DFT results

Formula & Case & Theory & Remark & Ir 4f7/2 BE (vs. E$_F$, one-point calibration to experiment) [eV] & Ir 4f7/2 core-level shift with respect to the substrate line [eV] \\
\hline
Ir(111), with a quarter layer of O in fcc hollows (2×2) & surface Ir atom (bonded to 9 Ir, and to F of the adsorbate; 1.2 Å below the adsorbate-free surface's top heavy atom) beside reacted hexafluorobutadiene (split into F (on Ir) and C4F5 (on Ir and O)), coverage 0.98 per nm² & RPBE ΔSCF on r2SCAN+rVV10 geometries & its lab check passed, but had no case like this; other products may be lower & 60.78 & -0.02 \\